ZrTiO₄(100) (I4̄m2), thickness t = 3.9 Å by r2SCAN+D3(BJ) => electron affinity χ 3.42 eV